Formula & Space group & System & Theory & Remark & Result \\
\hline
Sn4Si4C5Ge3 & Pm & neutral Sn vacancy (site 1 of 4), 32-atom cell & r²SCAN+D3(BJ) & - & electronic density of states near the Fermi level (within about 0.4 eV) 0.172 states/eV per atom \\
rock-salt ZnO & Fm-3m & neutral O vacancy, 32-atom cell, Zn-rich & PBE+D4 & doubtful: it includes the strain energy of another functional's geometry & formation energy 1.41 eV \\